compound, case, method, remark, mean ICOHP of the intact back bonds to N before the modification (surface Ta bonded to 2 H of the added atoms) [eV], mean ICOHP of the intact back bonds to N after the modification (surface Ta bonded to 2 H of the added atoms) [eV]
"(100) face of cubic TaN carrying 10.4 adsorbed hydrogen atoms per nm², with no adsorbates beforehand", A = 0.77 nm² per surface cell, r²SCAN+rVV10, "a rebuilt layer, which a real surface needn't reach; from a provisional projection; the slab may be too thin; the starting surface has a lower form", -4.12, -3.81